Calculated properties

Crystal; System; Functional; Remark; Distance from the attacked Ge to the leaving Se [Å]; Distance from the attacked Ge to the molecule's O [Å]; Distance from the molecule's O to the transferred H [Å]; Distance from the leaving Se to the transferred H [Å]
amorphous GeSe2; reaction Ge-Se + H2O → Ge-OH + H-Se of one molecule with one Ge-Se bond, at one 2.34 Å bond picked for a low transition state, with the attacked Ge bonded to 4 Se, and the leaving Se to 2 Ge at an angle of 103° to the bond, at the transition state; r²SCAN+rVV10; "a learned potential made the glass; the highest of 2 saddles"; 3.03; 1.92; 1.02; 2.15